Simulation summary

r2SCAN+rVV10 predicts that the reaction O-H* + Hf(NEtMe)4 → O-Hf(NEtMe)3* + HNEtMe (Hf(NEtMe)4 = tetrakis(ethylmethylamido)hafnium) at a full inhibitor layer of bis(dimethylamino)dimethylsilane (bound by SiMe2(NMe2)2 + H* → SiC4H12N* + C2H7N; 1.7 per nm²), less one molecule per cell, on amorphous HfO2 with 6.7 OH per nm² (1.19 nm² cell) (remark: one patch of a glass that a learned potential made; other bonds change too) has an interatomic distance between the reacting hydrogen and nitrogen atoms at the transition state of 1.23 Å, an interatomic distance between the reacting hafnium and oxygen atoms at the transition state of 2.25 Å, an interatomic distance between the reacting oxygen and hydrogen atoms at the transition state of 1.22 Å and an interatomic distance between the reacting hafnium and nitrogen atoms at the transition state of 2.17 Å.
r2SCAN+rVV10 predicts that the reaction O-H* + HfCp(NMe2)3 → O-Hf(C5H5)(NMe2)2* + HNMe2 (HfCp(NMe2)3 = (cyclopentadienyl)tris(dimethylamido)hafnium) at a full inhibitor layer of butyl(dimethylamino)dimethylsilane (bound by SiMe2(nBu)(NMe2) + H* → SiC6H15* + C2H7N; 2.1 per nm²) on a-SiO2 with a surface OH coverage of 4.1 per nm² (1.45 nm² cell) (remark: an unconfirmed saddle; one patch of a glass that a learned potential made; the slab has a lower form) has an interatomic distance between the reacting hydrogen and nitrogen atoms at the transition state of 1.26 Å, an interatomic distance between the reacting hafnium and oxygen atoms at the transition state of 3.64 Å, an interatomic distance between the reacting oxygen and hydrogen atoms at the transition state of 1.26 Å and an interatomic distance between the reacting hafnium and nitrogen atoms at the transition state of 2.16 Å.
r2SCAN+rVV10 gives the reaction [C6H5N]H* + Hf(NMe2)4 → [C6H5N]Hf(NMe2)3* + HNMe2 (Hf(NMe2)4 = tetrakis(dimethylamido)hafnium) at a full inhibitor layer of aniline (bound by aniline + OH* → C6H6N* + H2O; 2.7 per nm²) on amorphous TiO2 with 4.1 OH per nm² (1.46 nm² cell) (remark: one patch of a glass that a learned potential made) a shorter reacting H-N distance at the transition state of 1.17 Å, a longer reacting H–N bond distance at the saddle point of 1.49 Å, a shorter reacting Hf-N distance at the transition state of 2.21 Å and a longer reacting Hf–N bond distance at the saddle point of 2.54 Å.